Computed values

- B1 MgO, Ti_Mg-V_O complex, charge +1, spin 1/2, about C2v symmetry, nucleus: O with 5 Mg at 2.11 to 2.12 Å and 1 Ti at 2.13 Å, 2.13 Å from the atom with the most spin: HSE (remark: the sign means little, as η is near 1) ¹⁷O NQCC 0.73 MHz, EFG asymmetry (Vxx − Vyy)/Vzz 0.97
- rutile GeO2 (space group P42/mnm), Au on Ge's site, charge 0, spin 1/2, about C2h symmetry, nucleus: O with 2 Ge at 1.82 to 1.84 Å and 1 Au at 2.10 Å, 2.1 Å from the atom with the most spin, mean of 2 alike: r²SCAN on HSE06 geometries ¹⁷O NQCC 8.39 MHz, ∫(ρ↑ − ρ↓) dV over the atom's Voronoi cell 0.195 electrons
- sapphire (Al2O3), Ga_Al-N_O complex, charge +2, spin 1/2, about C1 symmetry, nucleus: O with 3 Al at 1.87 to 2.06 Å and 1 Ga at 2.01 Å, 2.54 Å from the atom with the most spin: r²SCAN on HSE06 geometries ¹⁷O NQCC 2.19 MHz, ∫(ρ↑ − ρ↓) dV over the atom's Voronoi cell 0.053 electrons
- rutile SnO2 (space group P42/mnm, No. 136), Ta_Sn-V_Sn complex, charge -2, spin 1/2, about C1 symmetry, nucleus: O with 2 Sn at 2.07 to 2.10 Å, with the most spin: r²SCAN on HSE06 geometries ¹⁷O NQCC -12.9 MHz, ∫(ρ↑ − ρ↓) dV over the atom's Voronoi cell 0.845 electrons
- zircon (ZrSiO4), P_Si-V_Zr complex, charge 0, spin 1/2, about C1 symmetry, nucleus: O with 1 Si at 1.63 Å and 2 Zr at 2.13 to 2.33 Å, 2.76 Å from the atom with the most spin: HSE (remark: this charge is never the stable one; the sign means little, as η is near 1) ¹⁷O NQCC 2.81 MHz, EFG asymmetry (Vxx − Vyy)/Vzz 0.92
- alpha-quartz SiO2 (space group P3221), S on O's site next to S on O's site, charge +1, spin 1/2, about C2 symmetry, nucleus: O with 2 Si at 1.60 to 1.62 Å, 2.89 Å from the atom with the most spin, mean of 2 alike: r²SCAN on HSE06 geometries ¹⁷O NQCC -4.89 MHz, ∫(ρ↑ − ρ↓) dV over the atom's Voronoi cell 0.025 electrons
- tetragonal SrTiO3, Ir_Ti defect, charge +2, spin 3/2, about C1 symmetry, nucleus: O with 1 Ir at 1.92 Å, 1 Ti at 2.06 Å and 2 Sr at 2.69 to 2.72 Å, 1.92 Å from the atom with the most spin: r²SCAN on HSE06 geometries (remark: some of the distortion may be the host's own) ¹⁷O NQCC -4.99 MHz, ∫(ρ↑ − ρ↓) dV over the atom's Voronoi cell 0.188 electrons
- HfZrO4 (space group Pc), Al on Zr's site next to a vacancy of O, polar orthorhombic phase, Hf and Zr in alternate (001) planes, charge 0, spin 1/2, on the O site with 2 Hf and 2 Zr at a mean 2.19 Å, about C1 symmetry, nucleus: O with 2 Hf at 2.14 to 2.23 Å and 2 Zr at 2.16 to 2.24 Å, 2.24 Å from the atom with the most spin: r²SCAN on HSE06 geometries ¹⁷O NQCC -1.27 MHz, ∫(ρ↑ − ρ↓) dV over the atom's Voronoi cell 0.054 electrons